First-principles data

At the r²SCAN+rVV10 level, CsLiTiBr6 in P312 shows a me* of 7.20 m0.
At the r²SCAN+U level, ZnMnTi(PO4)3 in Cc shows a me* of 2.30 m0.
At the r²SCAN+rVV10 level, TaF5 in Pnma shows a me* of 4.30 m0.
At the r²SCAN+U level, LiFeV(P2O7)2 in P1 shows a me* of 5.20 m0.
According to r²SCAN, MgAs2Se4 in C2/m has a me* of 0.19 m0.
At the r²SCAN+rVV10 level, RbAlUS4 in P-1 shows a me* of 3.50 m0.
According to r²SCAN+rVV10, RbKAuP in P2_1/m has a me* of 0.32 m0.
According to r²SCAN+U, Sr2UVO6 in P2_1/c has a me* of 5.80 m0.